First-principles data

Calculations on Rb2AgTaS4 in Fddd, orthorhombic with r2SCAN+rVV10 yield a stiffness coefficient c44 of 5.0 GPa, a stiffness coefficient c55 of 6.9 GPa and a stiffness coefficient c66 of 11.4 GPa.